First-principles data

Formula  Space group  Case  Functional  Remark  Result
TiPd7  Fm-3m  -  r2SCAN+SOC  -  volume 14.9 Å³ per atom
CuPt-ordered Ga0.5Al0.5As  -  -0.75% equibiaxial strain in (0001)  DFT (PBEsol)  -  volume 22.6 Å³ per atom
ordered CdS0.2Se0.2Te0.6  R3m  -0.8% strain applied along the [0001] axis  DD-r2SCANH  -  calculated smallest valence-to-conduction band gap at the same k-point 1.338 eV
CdHgS2  R3m  -  DFT (r2SCAN)  -  volume 25.7 Å³ per atom
ScLa3S4  Cmmm  -  DFT (PBEsol)  -  Debye temperature (elastic) 326.7 K
LaSr2NaSe4  P2/m  (001) in-plane biaxial strain of -1.5%, no out-of-plane cell relaxation  DFT (PBEsol)  without LO-TO splitting  highest Γ-point phonon frequency 185 cm⁻¹
Pd2NiTi2  Cm  -  DFT (PBEsol)  -  average DOS within approximately ±0.4 eV of the Fermi level 0.922 states/eV per atom; Hill-averaged shear modulus GH 41.94 GPa; VRH-averaged elastic modulus E 116.7 GPa; maximum zone-centre phonon frequency ω_max of the modelled cell 282.7 cm⁻¹; ΔH_mix relative to Ti2Ni3 (C2/m) and Ti2Pd3 (C2/m) 23.21 meV/atom; Poisson's ratio from the Hill-averaged bulk and shear moduli 0.392
AuIr2Ti  P4/mmm  in the unit cell of TiIr2Cu  DFT (r2SCAN)  -  mean nearest-neighbour distance 2.652 angstrom; avg. NN distance at the Au site (12 neighbors) 2.689 angstrom
BiKTe2  R3m  under 3 GPa pressure  DFT (PBEsol)  -  static k value 24.8
In2AlGaSe4  C2  -  sX-LDA  -  calculated Eg 0.40 eV
ordered MgTe0.75Se0.25  P63mc  -  hybrid DFT (HSE06)  doubtful: it includes the strain energy of another functional's geometry  ΔH_mix relative to MgTe (P63mc) and MgSe (P63mc) 9.066 meV/atom
Na4GaI5  I4/m  -  DFT (PBEsol)  -  bulk elastic modulus 18 GPa